## PbLaO2Br [I4mm, #107]
SCAN results
calculated minimum vertical band gap: 3.575 eV

## ZrSn2O6 [P-31m, #162]
HSE06 results
calculated minimum vertical band gap: 5.113 eV
hole effective mass mh* harmonically averaged over directions: 1.296 m₀
shear modulus (VRH average): 104.1 GPa
Hill Young's modulus EH: 267.5 GPa
second-order elastic constant C11: 366.1 GPa
second-order elastic constant C12: 166.2 GPa

## RbCdCl3 [P6_3/mmc, #194], biaxially strained by +0.75% in the (10-10) plane
HSE06 results
calculated minimum vertical band gap: 4.887 eV
strain energy: 0.328 meV atom⁻¹
mean biaxial stress (tension positive): 0.223 GPa

## InGa7Se6S2 [P3m1], at 1 GPa
LDA results
calculated minimum vertical band gap: 0.661 eV